First-principles data

Task: estimate the HSE06 result for tetragonal LaPt3Ga4 (P4/mmm).
Answer: ΔH_f -0.93 eV per atom

Q: What does r2SCAN give for CsBe2Cl5 (C2)?
A: The ΔH_f is -1.87 eV per atom.

Q: What does BEEF-vdW give for tetragonal TaCu3 (P4/mmm)?
A: The ΔH_f is 0.10 eV per atom.

Task: estimate the HSE06 result for tetragonal Hg2SnGeSb4 (I-4).
Answer: ΔH_f 0.01 eV per atom

Task: estimate the TPSS result for rhombohedral B3N2P (R32) (remark: doubtful: it includes the strain energy of another functional's geometry).
Answer: ΔH_f -0.61 eV per atom

Q: What does HSE06+D3(BJ) give for monoclinic PtV2S4Se2 (C2/m)?
A: The ΔH_f is -0.78 eV per atom.

Task: estimate the RPA@r2SCAN result for tetragonal Li4Cu (I4/mmm).
Answer: ΔH_f 0.02 eV per atom

Task: estimate the PBEsol result for monoclinic Hg2Zn2Se3Te (Pm).
Answer: ΔH_f -0.36 eV per atom

Task: estimate the r2SCAN+D3(BJ)-ATM result for monoclinic AgScSO5 (C2/c) (remark: doubtful: it includes the strain energy of another functional's geometry).
Answer: ΔH_f -2.00 eV per atom

Q: What does r2SCAN give for monoclinic Sr2BaCaMg2P2As2 (Cm)?
A: The ΔH_f is -1.24 eV per atom.

Q: What does r2SCAN+rVV10 give for hexagonal Sc3RuAl3Sn2 (P-62m) (remark: doubtful: it includes the strain energy of another functional's geometry)?
A: The ΔH_f is -0.70 eV per atom.

Task: estimate the LDA result for trigonal NaSnAs (P3m1).
Answer: ΔH_f -0.31 eV per atom

Q: What does r2SCAN give for orthorhombic HfTaW2C4 (Cmmm)?
A: The ΔH_f is -0.37 eV per atom.

Task: estimate the SCAN result for cubic Ca6ZrO8 (Fm-3m) (remark: doubtful: it includes the strain energy of another functional's geometry).
Answer: ΔH_f -3.41 eV per atom

Q: What does PBEsol+D3(BJ) give for rhombohedral CdZnTe2 (R3m)?
A: The ΔH_f is -0.28 eV per atom.

Q: What does HSE06 give for orthorhombic Ba3Ca (Pmm2)?
A: The ΔH_f is 0.03 eV per atom.

Q: What does SOGGA11 give for hexagonal SrIn5 (P6/mmm)?
A: The ΔH_f is -0.26 eV per atom.

Q: What does HSE06 give for tetragonal NbCoPtSi2 (I-4m2) (remark: doubtful: the cells may be in different spin or electronic states, so their differences needn't come from the stated change)?
A: The ΔH_f is -0.50 eV per atom.

Q: What does vdW-DF-C09 give for orthorhombic Ir2PtNi (Pmmm)?
A: The ΔH_f is 0.08 eV per atom.

Task: estimate the PBEsol result for HgPb3S2Se2 (Pmm2).
Answer: ΔH_f -0.38 eV per atom

Task: estimate the PET-OMat-S (machine-learned potential) result for hexagonal ZrV2C (P63/mmc).
Answer: ΔH_f -0.27 eV per atom

Q: What does MACE-MPA-0 (machine-learned potential) give for orthorhombic Zr2RuSi2 (Immm)?
A: The ΔH_f is -0.92 eV per atom.

Q: What does r2SCAN give for rhombohedral Pb4HgSTe4 (R3m)?
A: The ΔH_f is -0.30 eV per atom.

Task: estimate the RPA@r2SCAN result for hexagonal V2GaN (P63/mmc).
Answer: ΔH_f -0.80 eV per atom